First-principles data

compound  symmetry  case  functional  remark  result  experimental value
wolframite-type ScTaO4  P2/c  -  DD-RSH-CAM  -  calculated widest gap in the density of states around EF 7.125 eV; calculated gap between the highest occupied and lowest unoccupied levels 7.125 eV  -
CsGaSe2  C2/c  -  HISS+SOC  -  calculated widest gap in the density of states around EF 3.958 eV; calculated gap between the highest occupied and lowest unoccupied levels 3.958 eV  -
CaGe2O5  P-1  Sr substituting for Ca, 1 in 4  PBE0  doubtful: the cell isn't fully relaxed  calculated widest gap in the density of states around EF 5.287 eV; calculated gap between the highest occupied and lowest unoccupied levels 5.287 eV  -
Rb2PdF2Cl2  Pmm2  neutral Cl interstitial, 28-atom cell  HSE06 hybrid DFT  -  calculated widest gap in the density of states around EF 2.764 eV; calculated gap between the highest occupied and lowest unoccupied levels 0.520 eV; total spin magnetic moment of the cell 1 μ_B; largest local magnetic moment (spin contribution) 0.623 μ_B  -
KAuS3  C2/c  point defect Cs_K, substitution level 1/6  HSE06 hybrid DFT  -  calculated widest gap in the density of states around EF 2.801 eV; calculated gap between the highest occupied and lowest unoccupied levels 2.801 eV  -
PbZrO3 (lead zirconium oxide)  P21/c  point defect O_i^{0}, 40-site supercell  HISS  -  calculated widest gap in the density of states around EF 3.236 eV; calculated gap between the highest occupied and lowest unoccupied levels 3.236 eV  -
wolframite-type indium vanadate  -  point defect Nb_V, substitution level 1/4  LAK  -  calculated widest gap in the density of states around EF 2.361 eV; calculated gap between the highest occupied and lowest unoccupied levels 2.361 eV  -
SrPbCdO2Cl2  Cm  point defect Va_Sr^{0}, 28-site supercell  HISS  -  calculated widest gap in the density of states around EF 3.036 eV; calculated gap between the highest occupied and lowest unoccupied levels 0.783 eV; total spin magnetic moment of the cell 2 μ_B; largest local magnetic moment (spin contribution) 0.373 μ_B  -
Rb2AcLaSe4  P2/m  -  DSH  -  calculated widest gap in the density of states around EF 3.973 eV; calculated gap between the highest occupied and lowest unoccupied levels 3.973 eV  -
Al4P3As  Amm2  -  GW (G₀W₀@r2SCAN)  -  calculated widest gap in the density of states around EF 2.189 eV; calculated gap between the highest occupied and lowest unoccupied levels 2.189 eV  -
Ga2S3 (gallium sesquisulfide)  I41md  -  HISS  -  calculated widest gap in the density of states around EF 4.242 eV; calculated gap between the highest occupied and lowest unoccupied levels 4.242 eV  Ga2S3 (Cc): band gap = 3.2 eV
Cr3Mn3O8  C2/m  vanadium on the Cr site (site 1 of 2), substitution level 1/6  HISS  not the ground state  calculated widest gap in the density of states around EF 3.073 eV; calculated gap between the highest occupied and lowest unoccupied levels 3.073 eV; total spin magnetic moment of the cell 45 μ_B; largest local magnetic moment (spin contribution) 4.279 μ_B  -